HSE06 (relaxed in HSE06) predicts that O at an interstitial site in amorphous In-Ga-Zn oxide (In:Ga:Zn = 4:1:1 at. ratio) (site relaxing to a peroxide at q = 0, d(O–In) = 2.21, 2.24 Å on the first O and 2.16, 2.19, 2.36 Å on the second) (remark: a learned potential made the glass; not checked against measurements, and a related check on crystals missed; one site in one model) has a transition level above valence band (0/-2) of 1.58 eV.

scalar-relativistic r2SCAN gives a two-atom system of uncharged Ti and Sr in free space (lowest electronic state found, unrestricted calculation) a net number of unpaired spins (1.2 Å apart) of 4, a net number of unpaired spins (1.3 Å apart) of 4, a net number of unpaired spins (1.4 Å apart) of 4, a net number of unpaired spins (1.5 Å apart) of 4, a net number of unpaired spins (1.6 Å apart) of 4 and a net number of unpaired spins (1.8 Å apart) of 4.

B2GP-PLYP-D3(BJ)//ωB97X-D3(BJ) predicts that the unimolecular decomposition of InH₂(PH₃)(g) to InH(PH₃)(g) and H(g) (remark: not checked against measurements) has a bond dissociation energy at 0 K of 1.45 eV.

rev-vdW-DF2 predicts that the reaction cyclo[CH(CH3)CH2CH2CH2CH2]* → cyclo[C(CH3)CH2CH2CH2CH2]* + H* on Rh(111) (remark: this method missed its lab check) has an activation barrier from the adsorbed reactant of 0.78 eV and an energy of the transition state relative to the gas-phase reactant of 0.00 eV.